Simulation summary

Compound	Symmetry	System	Functional	Remark	Result	measured
ScYN2	P3m1	-	DFT (PBE)	-	lattice parameter along the a axis 3.337 Å; lattice parameter c 16.33 Å	-
In2GaAs3(100)	I-4m2	4.2-Å-thick slab	DFT-LDA	-	IP 5.24 eV	-
CoNiGeSi	Pmn2_1	-	AM05	-	density of states N(E) averaged over approximately EF ± 0.2 eV 0.378 states/eV per atom	-
TiNbRu4Al2	R-3m	neutral ruthenium vacancy defect (next to 4 Al, 3 Nb and 1 Ti), supercell size: 32 atoms, reference: pure elements	DFT (r2SCAN)	doubtful: it includes the strain energy of another functional's geometry	E_form 2.67 eV	-
ordered Mg0.5Zn0.5Se	-	thin film exposing the (11-20) face, approximately 8 Å thick	revPBE	-	theoretical band gap Eg 2.56 eV	-
Ge2SnN4	Cc	-	SevenNet-0 (machine-learned potential)	-	compression modulus 136 GPa	-
CuPt-type In0.5Ga0.5P	-	neutral gallium vacancy defect, supercell size: 28 atoms, reference: pure elements	DFT-LDA	doubtful: it includes the strain energy of another functional's geometry	E_form 3.47 eV	-
trigonal Te	P3121	(0001) surface, 11.9 Å film	LAK	doubtful: it includes the strain energy of another functional's geometry	surface energy 0.20 J/m2	-
SnSiS2Se2	P1	-	MACE-MPA-0 (machine-learned potential)	-	isotropic shear modulus μ (Hill approximation) 10.49 GPa; Hill-averaged Young's modulus 25.87 GPa; highest Γ-point phonon frequency of the simulation cell 469.4 1/cm; formation energy referenced to the P1 phases of SiSSe and SnSSe -20.52 meV/atom	-
IrO2(100)	P4_2/mnm	9.0-Å-thick slab	DFT (PBE)	doubtful: it includes the strain energy of another functional's geometry	surface energy 2.06 J/m2	-
WC(10-10)	P6_3/mmc	7.6-Å-thick slab	DFT (PBE)	-	surface energy 2.49 J/m2	WC (P-6m2): mean surface energy = 2.8 J/m²
ordered Ga0.5Al1.5O3	R3	gallium-site lead, 1 in every 4 substituted	WC	-	cell spin magnetic moment 0.968 μB; maximum spin magnetic moment on a single atom 0.237 μB	-
La2PN	P4/mmm	-	PET-OMAD-S (machine-learned potential)	-	V/N 23.0 Å3/atom	-
Sr4Bi3	I-43d	-	rSCAN	doubtful	density of states N(E) averaged over approximately EF ± 0.4 eV 0.522 states/eV per atom	-
ordered Ta0.5Nb0.5N	Cm	-	DFT (PBEsol)	-	lattice parameter along the a axis 10.62 Å; cell length b 2.887 Å; lattice parameter c 5.776 Å	-
Ru(11-20)	-	9.5-Å-thick slab	DFT-LDA	doubtful: it includes the strain energy of another functional's geometry	surface energy 4.10 J/m2	-